Calculated properties

1. tetragonal Al2Cd (space group I4/mmm), neutral V_Cd defect, 27-atom simulation cell: PBEsol DOS within ~0.4 eV of E_F 0.428 states/eV per atom
2. hexagonal AuAg4In3 (space group P-6m2), Cd_In defect (next to 12 In), sublattice concentration 1/12: PBEsol (remark: doubtful) DOS within ~0.4 eV of E_F 0.307 states/eV per atom
3. MoAlB MAB phase, W_Mo defect, doped with 10% tungsten: r2SCAN+D3(BJ) DOS within ~0.4 eV of E_F 0.199 states/eV per atom
4. orthorhombic VW2N3 (space group Amm2), Sn_W defect (site 1 of 2), doped with 10% tin: r2SCAN DOS within ~0.4 eV of E_F 0.461 states/eV per atom
5. WTiSe2Te2 (space group P-6m2), neutral F interstitial, 24-atom cell: r2SCAN+rVV10 DOS within ~0.4 eV of E_F 0.418 states/eV per atom
6. tetragonal Ni6GaSi (space group P4/mmm), Pt_Ni defect (next to 4 Ga and 8 Ni), sublattice concentration 1/24: revTPSS (remark: doubtful) DOS within ~0.4 eV of E_F 0.652 states/eV per atom, spin polarization ratio near the Fermi energy -29.78 %
7. Hf6ZrC4N3 (space group R3m), B substituting for C (site 1 of 4), 8.33% B: PBEsol DOS within ~0.4 eV of E_F 0.212 states/eV per atom
8. monoclinic PtPdTe2S2 (space group Pm), Br_S defect (next to 2 Pd and 1 Pt), sublattice concentration 1/8: r2SCAN+rVV10 DOS within ~0.4 eV of E_F 0.367 states/eV per atom